| Formula | Space group | Case | Theory | Remark | Result |
|---|---|---|---|---|---|
| the aqueous cleavage of the Si-N bond of Si(OH)3-NH2 (a cluster model of silicon nitride) by OH⁻ with N(CH3)4⁺ | - | 3 further explicit waters, etchant at 1 mol/L, its parts already together, associative path | ωB97M-V/C-PCM//B3LYP-D4 | this method missed its lab check | ΔG of the product complex vs. separated reactants (25 °C) -64.6 kJ mol⁻¹ |
| a-Si3N4 substrate with 4.3 NH2 and 4.3 NH per nm² after the Mo(cht)(CO)3 precursor has reacted to give surface-bound Mo(cht)(CO)2 and free CO | - | reaction Mo(cht)(CO)2* + H2 → MoH(cht)(CO)2* + H* (with that H on an atom that held the fragment), 1.16 nm² supercell, gas pressure 10 Pa | transition-state theory on r²SCAN+rVV10 | not checked against measurements; a lower path may exist; its edge-sharing tetrahedra may be unusually reactive; one patch of a glass that a learned potential made; the adsorbed and transition states count from slightly different forms of the surface; the reference surface relaxed to a lower form; the slab has a lower form; with estimated vibrations | log10 of the pre-exponential factor for the reaction from the adsorbed state in s⁻¹ at 250 °C 11.5; log10 of the rate constant from the adsorbed state in s⁻¹ at 250 °C 1.5 |
| cubic CoAl (cobalt monoaluminide) | Pm-3m | self-supporting film (orientation (110), thickness 0.8 nm), 4-atomic-layer slab, ordered F adsorption on the top side at a coverage of 8.9 × 10¹⁴ atoms/cm² | r²SCAN on rescaled PBEsol geometries | not checked against measurements | E_ads per F atom (vs. ½ F2, negative = exothermic, ZPE excluded) -3.90 eV |
| a-InGaZnO4 (low density, 5.24 g/cc) | - | O atom (neighbours Ga at 1.84 Å (which has 4 O), Ga at 1.96 Å (5 O), In at 2.11 Å (5 O); 2.43 Å from the defect) at an O vacancy (charge +2; the missing O was bonded to 1 In, 1 Ga and 1 Zn; nearest metals In at 2.5 Å, Zn at 2.7 Å, Ga at 2.8 Å, Zn at 3.0 Å and In at 3.1 Å) | r²SCAN with a full core hole | such values missed their lab check; a learned potential made the glass | O K-edge XAS onset shift vs. the same atom in the defect-free structure -0.20 eV; O K-edge absorption centroid shift relative to the same atom without the defect -0.08 eV |
| C | Fd-3m | vacancy of C, net spin 3 μB at charge -1 and 2 μB at charge -2 | DD-r²SCAN | such values missed their lab check | energy released on relaxing charge state -1 from the equilibrium geometry of charge state -2 to its own 0.10 eV; Huang-Rhys parameter for charge state -1, from the relaxed geometry of charge state -2 1.3; ħω_eff, charge state q = -1, along the -1/-2 configuration coordinate 81 meV; energy released on relaxing charge state -2 from the equilibrium geometry of charge state -1 to its own 0.10 eV; Huang-Rhys parameter for charge state -2, from the relaxed geometry of charge state -1 1.2; ħω_eff, charge state q = -2, along the -1/-2 configuration coordinate 82 meV |
| amorphous phase of In-Ga-Zn-O with 2:1:2 cation stoichiometry | - | O atom (bonded to 2 Ga and 2 Zn; 3.40 Å from the defect) at interstitial H (charge -1; as H on metal; nearest metals Zn at 1.8 Å, In at 1.8 Å, Zn at 3.0 Å, Ga at 3.0 Å and In at 3.0 Å) | DFT-r2SCAN | such values missed their lab check; a learned potential made the glass; usually not the lowest form at this charge; includes a lasting rearrangement of the glass | ¹⁷O quadrupolar coupling constant C_Q -3.11 MHz; electric field gradient asymmetry parameter 0.56 |
| bixbyite In2O3 | Ia-3 | Al on In's site, S6-symmetric In site, charge +2 | DFT-r2SCAN | - | d_NN(Al–O) 1.84 Å; k_stretch(Al–O) for the nearest O 8.1 eV/Å²; distance between Al and its 2nd closest neighboring O atom 1.85 Å; radial Al–O force constant k_r (2nd closest neighbouring O atom) 7.3 eV/Å²; Al–O distance (3rd nearest O atom) 1.87 Å; spring constant for stretching between aluminum and the 3rd closest oxygen atom 8.7 eV/Å² |
| Cl atom adsorbed on the Al/Rh-terminated (110) surface of RhAl | - | - | optB88-vdW//rev-vdW-DF2 | the same calculation in rev-vdW-DF2 missed its lab check | surface binding energy of the adsorbate, E_b (negative if bound) -3.50 eV; energy of formation from HCl(g) and H2(g) -1.30 eV |
| a-SiO2 (4.1 OH/nm²) | - | reaction O-H* + SiMe(NMe2)3 → O-SiMe(NMe2)2* + HNMe2 (SiMe(NMe2)3 = tris(dimethylamino)(methyl)silane), 1.45 nm² supercell, gas pressure 10 Pa | transition-state theory on optB88-vdW//r²SCAN+rVV10 | r2SCAN+rVV10 missed its lab check on sticking probabilities; one patch of a glass that a learned potential made; the slab has a lower form | Arrhenius activation energy E_a with the adsorbed state as initial state, T = 250 °C 0.80 eV; log10 of the rate constant from the adsorbed state in s⁻¹ at 250 °C 4.4; log10 of the back-reaction rate constant in s⁻¹ at 250 °C -0.4; log10 of the reaction probability per surface collision at 250 °C -2.8 |
| VCl4 on the hydroxylated (0001) face of alpha-phase Al2O3 bearing 15.3 bridging OH nm⁻² | - | molecular adsorption, coverage 0.73 nm⁻² | r²SCAN+rVV10 | a bond of the surface opens | surface distortion energy 4.59 eV; adsorbate preparation energy 2.62 eV; interaction energy of the deformed adsorbate and surface -8.99 eV; dispersion component of the adsorption energy from the nonlocal correlation functional -0.49 eV; adsorption-induced change in zero-point energy 0.04 eV; top harmonic vibrational wavenumber of the adsorbate 876 1/cm |
| bare (100) face of TiN | - | reaction SiMe3(NMe2) → SiMe3* + NMe2* (SiMe3(NMe2) = (dimethylamino)trimethylsilane), supercell area of 1.16 nm² | r²SCAN+rVV10 | - | Si–N separation at the saddle point for the bond that breaks 1.97 Å; lower bound for the imaginary normal-mode frequency of the first-order saddle point 139 1/cm |
| unsupported 6-cation-layer (100) slab cleaved from ferroelectric o-HfO2 (Pca21) | - | c-axis polarization, 2 H2O added to each side of the slab, in-plane cell area 25 Å² | r²SCAN+rVV10 | not checked against measurements | average net cation charge from Bader analysis in cation layer 1 from the surface, mean of both surfaces 2.65 e; average net cation charge from Bader analysis in cation layer 2 from the surface, mean of both surfaces 2.66 e; average net cation charge from Bader analysis in cation layer 3 from the surface, mean of both surfaces 2.66 e |
| bare anatase TiO2(101) | - | ordered monolayer of the thiol C12H26S (R-SH → RS* + H*, R = dodecyl, H* on a surface anion), 3.45 molecules per nm², 2 per cell | r²SCAN+rVV10 on rev-vdW-DF2 geometries | not checked against measurements; protons moved, so the layer isn't quite the equation's product | ΔE_rxn per molecule (vs uncoated surface + gas, negative if favourable) -1.75 eV |
| clean (110) surface of tungsten | - | HfCl4 adsorbed on a full inhibitor layer of trimethoxy(phenyl)silane (bound by SiPh(OMe)3 → SiC9H13O3* + ½ H2; 1.3 per nm²), less one molecule per cell,, 1.48 nm² supercell, gas pressure 10 Pa | transition-state theory on rev-vdW-DF2//r²SCAN+rVV10 | not checked against measurements; with estimated vibrations | log10 θ_eq of the intact molecule at 250 °C, neglecting reactions 0.0 |
| SiH2(NEt2)2 adsorbed on Si(100)-(2×1), with one H on each dimer atom | - | molecular adsorption, coverage 0.42 nm⁻² | RPBE-D3//r²SCAN+rVV10 | not checked against measurements | adsorption energy, negative when adsorption is favourable -0.52 eV |
| amorphous SiO2 with one OH group to six Si (modelled as Si36O75H6) | - | one Kr atom, at one cell's lowest site, centred 3.48 Å from the nearest atom of the undisturbed glass, closest contact Kr to O 3.50 Å | r²SCAN on r²SCAN+rVV10 geometries | not checked against measurements; the glass is a bond-switching model | binding energy of the dissolved species in the host (free gas as zero, negative if bound) -0.12 eV |